{"formula": "SiMe2Cl2 adsorbed on bare Cu(111)", "case": "coverage 1.14 per nm², intact", "xc": "r2SCAN+rVV10", "remark": "at best metastable, as a reacted form is lower in r2SCAN+rVV10", "shortest bond from adsorbate Cl to surface Cu [Å]": 2.93, "largest change in Si-Cl bond length on adsorption [Å]": 0.013}